monoclinic ZrO<sub>2</sub> (P2<sub>1</sub>/c), O vacancy, charge +1, spin 1/2, on the O site with 3 Zr at a mean 2.09 Å, about C1 symmetry, nucleus: Zr with 6 O at 2.05 to 2.17 Å, 4.15 Å from the atom with the most spin / DD-PBE0 on HSE06 geometries (remark: not checked against measurements) / e²qQ/h (⁹¹Zr) -63.1 MHz
pair of neutral F and Fe atoms in vacuum, lowest state found, a positive value means Fe is the positive end of the dipole / scalar-relativistic r2SCAN / dipole moment at a separation of 0.125 Å -1.01 D / dipole moment at a separation of 0.15 Å -1.33 D / dipole moment at a separation of 0.2 Å -0.65 D / dipole moment at a separation of 0.25 Å 2.51 D / dipole moment at a separation of 0.3 Å 2.03 D / dipole moment at a separation of 0.35 Å 1.23 D
gas-phase reaction Ru(thd)2(CO)2 + NH3 → Ru(NH2)(thd)(CO)2 + Hthd, thd: 2,2,6,6-tetramethyl-3,5-heptanedionato / transition-state theory on ωB97M-V//PBE0-D3(BJ) (remark: not checked against measurements; the saddle lies below the separated products; the barrier from the reactants' complex may be much higher) / common logarithm of the pseudo-unimolecular rate constant in s⁻¹ at 200 °C with the co-reactant at 100 Pa -12.8 / common logarithm of the pseudo-unimolecular rate constant in s⁻¹ at 300 °C with the co-reactant at 100 Pa -10.2 / common logarithm of the pseudo-unimolecular rate constant in s⁻¹ at 400 °C with the co-reactant at 100 Pa -8.3
mono-H-terminated Si(100)-(2×1) (one H bonded to each dimer atom) following adsorption of 2.5 HF per nm², removal of one surface atom as SiF3(g), 1.18 nm^2 surface supercell / r2SCAN+rVV10 (remark: not checked against measurements; a rebuilt layer, which a real surface needn't reach; an upper bound) / energy required for removal at the least strongly held site found, any ligands being taken from the surface 2.80 eV
H<sub>2</sub>O adsorbed on bare W-terminated WC(0001), adsorbed without dissociation, 1.14/nm² / vdW-DF2 (remark: the same calculation in r2SCAN+rVV10 missed its lab check) / adsorption energy, defined as E(adsorbate/surface) − E(surface) − E(free adsorbate) -0.57 eV
the gas-phase reaction Ni(CH2CHCH2)Cp → NiHCp + CH2CCH2 / transition-state theory on CCSD(T)//PBE0-D3(BJ) with Lindemann falloff (remark: the same calculation in ωB97M-V missed its lab check on main-group rates; the saddle lies below the separated products; a large T1 diagnostic; the program warned about an electronic state; a bond opens before this saddle, over an unknown barrier; the products need a change of spin) / log10 of the upper limit to the rate constant in s⁻¹ at 300 °C in 100 Pa of N<sub>2</sub> -10.4
the gas-phase reaction HfCpCl3 + Si(NH2)4 → Hf(NH2)Cl3 + Si(NH2)3(cyclo[CHCHCHCHCH]), second reactant: a molecular model of an amino group; surface modeled: silicon nitride / transition-state theory with Eckart tunneling on ωB97M-V//ωB97X-D3(BJ) (remark: not checked against measurements; another of the model's groups binds in the highest saddle, which may lie too low) / log10 of the reaction efficiency k/k<sub>coll</sub> at 100 °C in the high-pressure limit -19.9 / log10 of the reaction efficiency k/k<sub>coll</sub> at 200 °C in the high-pressure limit -17.3 / log10 of the reaction efficiency k/k<sub>coll</sub> at 300 °C in the high-pressure limit -15.6 / log10 of the reaction efficiency k/k<sub>coll</sub> at 400 °C in the high-pressure limit -14.4
hydrolytic cleavage of the silicon–nitrogen bond of the SiCN model compound Si(NH<sub>2</sub>)<sub>3</sub>-NHCH<sub>3</sub> by H2O in an aqueous medium, 3 additional explicit water molecules, pure water, associative mechanism / DLPNO-CCSD(T)/CBS//B3LYP-D4 plus ωB97M-V/SMD solvation (remark: this method missed its lab check) / ΔG<sub>RC</sub> relative to isolated reactants (T = 25 °C) 10.9 kJ mol⁻¹ / ΔG‡(TS1) vs. separated reactants (Si–O formation, 25 °C) 70.5 kJ mol⁻¹ / relative Gibbs energy of the intermediate adduct (25 °C, separated reactants taken as zero) -10.9 kJ mol⁻¹ / free energy of the second transition state (Si–N bond breaking) relative to the isolated reactants at 25 °C -3.2 kJ mol⁻¹ / ΔG<sub>PC</sub> relative to isolated reactants (T = 25 °C) -56.5 kJ mol⁻¹